Computed values

Task: estimate the PBE result for the (11-20) surface plane of lithium scandium sulfide LiScS2 [R-3m, no. 166] (t_film = 5.5 Å).
Answer: surface energy σ 0.97 J/m²

Task: estimate the PBE result for the platinum chromium antimonide PtCrSb2 [P-3m1, no. 164].
Answer: net magnetization 0.86 μ_B/atom

Q: What does LDA give for a neutral Sn antisite on the Te site (Sn_Te) (next to 2 Sn and 1 Zr) in zirconium tin telluride ZrSnTe4 [P2/m, no. 10] (supercell size: 24 atoms, reference: pure elements) (remark: doubtful: it includes the strain energy of another functional's geometry)?
A: The E_f is 0.40 eV.

Q: What does LAK give for the (010) surface plane of mercury zinc sulfide HgZn3S4 [Cm, no. 8] (t_film = 5.8 Å)?
A: The calculated bandgap is 2.70 eV.

Q: What does PW91 give for a neutral Se antisite on the Pt site (Se_Pt) in SnPtS2Se2 [P3m1, no. 156] (supercell size: 24 atoms, reference: pure elements) (remark: doubtful: it includes the strain energy of another functional's geometry)?
A: The E_f is 1.79 eV.

Task: estimate the MACE-MPA-0 (machine-learned potential) result for Hf2ZrTiN4 [Pmmm].
Answer: bulk modulus K 271 GPa

Q: What does PET-OMat-S (machine-learned potential) give for the Co-Fe compound CoFe [R-3m, no. 166]?
A: The ΔE_f is 0.06 eV/atom.

Q: What does RPBE give for the indium aluminum oxide InAlO3 [R32, no. 155]?
A: The calculated max. energy gap near E_F is 2.422 eV and the calculated HOMO-LUMO gap is 2.422 eV.

Q: What does LDA give for the (100) surface plane of La3SiI5 [P-1, no. 2] (t_film = 7.8 Å) (remark: doubtful: it includes the strain energy of another functional's geometry)?
A: The surface energy σ is 0.31 J/m².

Q: What does PBEsol give for the (001) surface plane of rock-salt potassium fluoride (t_film = 10.6 Å)?
A: The mean nearest-neighbour distance is 2.626 Å, the slab thickness between the outermost nuclei is 7.949 Å and the minimum distance between any two atoms is 2.621 Å.

Task: estimate the PET-OMat-S (machine-learned potential) result for InGa2Bi3 [I-4m2].
Answer: lowest q = 0 optical phonon frequency ν_opt (minus sign if imaginary) 22.22 1/cm

Task: estimate the MS2 result for the (11-20) surface plane of strontium gallium hydride SrGa2H2 [P-3m1, no. 164] (t_film = 4.4 Å).
Answer: ionization energy 3.50 eV

Task: estimate the PBEsol result for the (100) surface plane of Co-Pd compound Co2Pd [Immm, no. 71] (t_film = 6.5 Å).
Answer: surface energy σ 2.32 J/m²

Task: estimate the WC result for Mg3SbAsP4 [P-43m, no. 215].
Answer: D(E) averaged from about 0.4 eV below to about 0.4 eV above E_F 0.242 states/eV per atom and max. Γ phonon freq. (computed cell) 333.6 1/cm

Q: What does PBE give for CsK3Li2La2Cl12 [P-4m2, no. 115] (remark: doubtful: the cell and its end members may not have kept one structure)?
A: The energy of mixing ΔE_mix (reference states: Cs2LiLaCl6 and K2LiLaCl6, both in space group Fm-3m) is 0.477 meV/atom.

Task: estimate the AM05 result for Cd substituting for Ag (Cd_Ag) in Na-Ag-In compound Na3AgIn2 [Fd-3m, no. 227] (sublattice concentration 1/4).
Answer: D(E) averaged from about 0.4 eV below to about 0.4 eV above E_F 0.355 states/eV per atom

Q: What does r2SCAN give for a neutral O interstitial in Ba2PdO3 [Immm] (30-atom cell, from the pure elements) (remark: doubtful: it includes the strain energy of another functional's geometry)?
A: The E_f is -0.21 eV.

Q: What does HSE06 give for the (11-20) surface of GaAlPSb [P3m1] (8.2 Å film)?
A: The calculated lowest direct bandgap is 1.934 eV.

Task: estimate the PBE result for Si3Ge [Imm2, no. 44].
Answer: ΔE_f 0.03 eV/atom

Q: What does PBE give for Zr3GeSi2N8 [Pm]?
A: The density ρ is 4.295 g/cm3, the mean nearest-neighbour distance is 1.862 Å, the lattice constant a is 8.302 Å, the unit-cell parameter b is 3.215 Å, the unit cell dimension c is 8.310 Å and the angle between the a and c axes of the conventional cell is 116.3 °.

Q: What does PBEsol give for P substituting for O (P_O) (site 1 of 4) in tungsten rhenium oxide W2ReO9 [Cmmm, no. 65] (sublattice concentration 1/18)?
A: The lattice constant a is 7.390 Å, the unit-cell parameter b is 13.62 Å, the unit cell dimension c is 3.770 Å, the mean distance between the dopant and its 2 nearest neighbours is 2.458 Å and the relative change in mean atomic volume is 5.246 %.

Q: What does SevenNet-l3i5 (machine-learned potential) give for the strontium hafnium titanium oxide Sr2HfTiO6 [P4mm, no. 99]?
A: The Voigt–Reuss–Hill shear modulus is 79.50 GPa, the VRH Young's modulus is 200.4 GPa, the second-order elastic constant C11 is 277.4 GPa, the second-order elastic constant C12 is 103.1 GPa, the second-order elastic constant C13 is 81.02 GPa and the second-order elastic constant C33 is 194.7 GPa.

Task: estimate the PET-OMat-S (machine-learned potential) result for a neutral Ta vacancy (V_Ta) in tantalum niobium nitride TaNb3N4 [Pmm2, no. 25] (supercell size: 32 atoms, reference: pure elements).
Answer: E_f 1.50 eV

Q: What does HSEsol give for the (11-20) surface plane of magnesium zinc oxide MgZn2O3 [P3m1, no. 156] (t_film = 8.2 Å)?
A: The electron affinity is 3.53 eV.